We ran ωB97X-D3(BJ) on the product complex of the gas-phase ligand exchange RuHCl3 + SiH4 → RuH2Cl2 + SiH3Cl (singlet) and found that its Hirshfeld group charge Q of the atoms originating from the first reactant is -0.28 e.